{"compound": "rhombohedral barium metatitanate", "system": "neutral missing barium atom, biaxially strained by -1.6% in the (0001) plane, cell of 35 atoms", "method": "GGA-PBEsol", "net spin moment of the cell [μB]": 2, "largest spin moment on one atom [μB]": 0.125}
{"compound": "(010)-oriented monoclinic ordered In₀.₄Ga₀.₆As surface", "space_group": "Cm", "system": "8.2-Å-thick slab", "method": "MACE-MPA-0+D3(BJ) (machine-learned potential)", "surface energy [J/m2]": 0.71}
{"compound": "Ta3NbS8", "space_group": "P-3m1", "system": "sheet, 3 layers", "method": "r2SCAN+D3(BJ)", "calculated band gap [eV]": 0.00}
{"compound": "trigonal ordered Sn₀.₂₅Si₀.₇₅C", "space_group": "P3m1", "method": "HSE06@PBE", "calculated widest gap near the Fermi level [eV]": 1.945, "calculated gap between filled and empty levels [eV]": 1.945}
{"compound": "(100)-oriented t-zirconium(IV) oxide surface", "system": "5.4-Å-thick slab", "method": "GGA-PBEsol", "calculated band gap [eV]": 2.59, "measured": "bulk ZrO2 (tetragonal, P42/nmc): band gap 5.8 eV"}
{"compound": "cotunnite-type CaH2", "space_group": "Pnma", "system": "neutral O interstitial, 48-atom cell", "method": "HSE06@PBE", "calculated widest gap near the Fermi level [eV]": 4.311, "calculated gap between filled and empty levels [eV]": 4.311}
{"compound": "orthorhombic CsAuSe", "space_group": "Cmcm", "system": "neutral missing cesium atom, 24 atoms/cell", "method": "GGA-PBE", "mean outward shift of the defect site's first shell of neighbours [Å]": -0.054, "largest shift of a host atom [Å]": 0.571}
{"compound": "orthorhombic Ga₂AlAs₃", "space_group": "Imm2", "system": "silicon incorporated on the arsenic sublattice (next to 2 Al and 2 Ga), with 6.67% silicon", "method": "r2SCAN meta-GGA", "calculated widest gap near the Fermi level [eV]": 1.080, "calculated gap between filled and empty levels [eV]": 0.000}
{"compound": "L10 NiCu", "space_group": "P4/mmm", "system": "(110) surface, 10.5 Å film", "method": "EAM (force field)", "surface energy [J/m2]": 2.67}
{"compound": "trigonal In₂PN", "space_group": "P3m1", "system": "gallium incorporated on the indium sublattice (next to 3 N and 1 P), sublattice concentration 1/18", "method": "GGA-PBE", "substitution energy [eV]": 0.09}
{"compound": "(010)-oriented monoclinic ordered Sn₀.₅Ge₀.₅O₂ surface", "space_group": "P2₁/c", "system": "4.9-Å-thick slab", "method": "GGA-PBEsol", "surface energy [J/m2]": 1.33}
{"compound": "(010)-oriented orthorhombic GeSc₂SeTe₃ surface", "space_group": "Imm2", "system": "8.8-Å-thick slab", "method": "GGA-PBE", "surface energy [J/m2]": 0.30}
{"compound": "(010)-oriented orthorhombic yttrium sesquioxide surface", "space_group": "Pbcn", "system": "8.7-Å-thick slab", "method": "DFT-LDA", "remark": "doubtful: it includes the strain energy of another functional's geometry", "surface energy [J/m2]": 1.70, "measured": "Y2O3 (cubic, Ia-3): mean surface energy 1.66 J/m² (surface enthalpy)"}
{"compound": "(11-20)-oriented trigonal ordered Cd₀.₅Hg₀.₅Se surface", "space_group": "P3m1", "system": "8.7-Å-thick slab", "method": "GGA-PBE", "remark": "doubtful: it includes the strain energy of another functional's geometry", "surface energy [J/m2]": 0.15}
{"compound": "(010)-oriented monoclinic Cd₄S₂SeTe surface", "space_group": "Cm", "system": "6.4-Å-thick slab", "method": "HSE06@PBE", "calculated band gap [eV]": 2.48}
{"compound": "cubic W₃Au", "space_group": "Fm-3m", "method": "GGA-PBE", "volume [Å³/atom]": 16.6}
{"compound": "Ga2Te3", "space_group": "Cc", "system": "(010) surface, 6.4 Å film", "method": "PBEsol+D3", "remark": "doubtful: it includes the strain energy of another functional's geometry", "surface energy [J/m2]": 0.44}
{"compound": "(10-10)-oriented rhombohedral MnCu surface", "space_group": "R-3m", "system": "5.6-Å-thick slab", "method": "rev-vdW-DF2", "remark": "doubtful", "density of states within about 0.2 eV of the Fermi level [states/eV per atom]": 1.317}
{"compound": "Zn2SSe", "space_group": "R3m", "method": "mBJ", "calculated widest gap near the Fermi level [eV]": 3.006, "calculated gap between filled and empty levels [eV]": 3.006}
{"compound": "tetragonal Sr₃Hg₂", "space_group": "P4/mbm", "system": "neutral missing strontium atom (4-fold site), 30 atoms/cell", "method": "GGA-PBE", "density of states within about 0.4 eV of the Fermi level [states/eV per atom]": 0.843}
{"compound": "trigonal InGa₅N₆", "space_group": "P3m1", "system": "mercury incorporated on the gallium sublattice (site 1 of 5), sublattice concentration 1/15", "method": "DFT-LDA", "remark": "doubtful: it includes the strain energy of another functional's geometry", "substitution energy [eV]": 4.50}
{"compound": "triclinic VTaNbC₃", "space_group": "P-1", "system": "neutral missing tantalum atom, 24-site supercell, all Δμ = 0 relative to the elemental phases", "method": "PET-OMat-S (machine-learned potential)", "defect formation energy [eV]": 4.38}
{"compound": "cubic ordered AlAs₀.₇₅P₀.₂₅", "space_group": "P-43m", "method": "GGA-PBE", "mean electronic relative permittivity": 9.161, "long-wavelength refractive index (mean over directions)": 3.027, "birefringence (extraordinary less ordinary index)": 0.000}
{"compound": "monoclinic In₅GaSbAs₅", "space_group": "Cm", "method": "AM05", "energy of mixing from In5GaAs6 and In5GaSb6 in the Cm structure [meV/atom]": 10.09}